DFT-r2SCAN gives TiSn2NbS8 (P3m1) a density of states within about 0.4 eV of the Fermi level of 0.258 states/eV per atom.
Stillinger-Weber (force field) predicts that CdHg2S2Se (R3m) (remark: without LO-TO splitting) has a highest zone-center phonon frequency of 347 cm-1.
HSE12 predicts that BaGeAs2O8 (C2/m) (ε_biax = +1.6% in the (001) plane, all other strains zero) has a computed smallest direct gap of 5.475 eV and a median energy of the optical transitions of 12.68 eV.
vdW-DF3-opt2 gives Mg4PtRh (Cmmm) a density of states within about 0.2 eV of the Fermi level of 0.335 states/eV per atom.
r2SCAN+D3(BJ) gives C14H14Cl2HgN2O (P-1) (at 3 GPa) (remark: doubtful: the cell isn't fully relaxed) a hole mass (harmonic mean over directions) of 4.497 m_e.
DFT-r2SCAN predicts that V4O9 (Pnma) (uniaxial strain ∥ [010]: +0.5%) (remark: doubtful: the average over energy may be far from the value at the Fermi level itself, and can even change the other way) has a density of states within about 0.4 eV of the Fermi level of 0.174 states/eV per atom.
HSE06+BSE predicts that Ca2ScBiO6 (Fm-3m) has a binding energy of the lowest direct exciton of 0.619 eV and a refractive index at 589 nm with excitons of 2.109.
DFT-HSE06 gives CaPt2Au4 (I4/mmm) (uniaxial strain ∥ [110]: +2.4%) a volume of 18.8 Å³/atom.